First-principles data

MgZn2O3 in R3m, gap: name the optimally tuned hybrid with spin–orbit coupling gap 4.298 direct_gap 4.298, wavelength: 222; Independent particles on r2SCAN's bands; threshold energy hν for an absorption coefficient of 1 per micron 4.30 eV; static refractive index in the independent-particle approximation 1.76